Computed values

gas-phase ligand exchange Ir(acac)(CO)2 + SiH(CH3)3 → IrH(CO)2 + Si(CH3)3(OC(CH3)(CHC(CH3)(O))), acac: acetylacetonate
functional: r2SCAN-D4//ωB97X-D3(BJ)
remark: not checked against measurements
transition-state enthalpy at 298 K (relative to the separated reactants, singlet path, step 2 of 2): 97.9 kJ/mol

the gas-phase ligand exchange TiBr4 + BCl3 → TiBr3Cl + BBrCl2
functional: ωB97M-V//ωB97X-D3(BJ)
remark: not checked against measurements
transition-state enthalpy at 298 K (relative to the separated reactants, singlet path, step 2 of 2): 46.2 kJ/mol

gas-phase SiH2Cl2 activation by Pt(CH3)2 through oxidative addition to yield Pt(SiH2Cl)(CH3)2Cl
functional: PBE0-D3(BJ)//ωB97X-D3(BJ)
remark: the same calculation in ωB97M-V missed its lab check on activation energies
transition-state enthalpy at 298 K (relative to the separated reactants, singlet path, step 2 of 2): -61.9 kJ/mol

gas-phase oxygen transfer Ru(C2H5)Cp(CO) + N2O → RuO(C2H5)Cp(CO) + N2
functional: PBE0-D3(BJ)//ωB97X-D3(BJ)
remark: the same calculation in ωB97M-V missed its lab check on activation energies; one step's saddle wasn't found in DFT
transition-state enthalpy at 298 K (relative to the separated reactants, triplet path, step 1 of 2): 157.1 kJ/mol

the gas-phase oxidative addition Rh(MeCp) + SiH2Cl2 → Rh(SiH2Cl)(MeCp)Cl
functional: PBE0-D3(BJ)//ωB97X-D3(BJ)
remark: the same calculation in ωB97M-V missed its lab check on activation energies
transition-state enthalpy at 298 K (relative to the separated reactants, singlet path, step 2 of 2): -136.1 kJ/mol

ligand-exchange reaction CpNi(allyl) + AlH(CH3)2 → CpNiH + Al(CH2CHCH2)(CH3)2 in the gas phase
functional: ωB97M-V//ωB97X-D3(BJ)
remark: not checked against measurements; spin-contaminated
transition-state enthalpy at 298 K (relative to the separated reactants, singlet path, step 1 of 2): 5.7 kJ/mol

gas-phase ligand-exchange reaction BF3 + BCl3 → BClF2 + BCl2F
functional: PBE0-D3(BJ)//ωB97X-D3(BJ)
remark: not checked against measurements
transition-state enthalpy at 298 K (relative to the separated reactants, singlet path, step 2 of 2): 57.7 kJ/mol

gas-phase ligand exchange Ir(Me-amd)(CO)2 + BH3 → IrH(CO)2 + BH2N(C(CH3)(NCH3))(CH3), Me-amd: N,N'-dimethylacetamidinate
functional: r2SCAN-D4//ωB97X-D3(BJ)
remark: not checked against measurements
transition-state enthalpy at 298 K (relative to the separated reactants, singlet path, step 2 of 2): -164.6 kJ/mol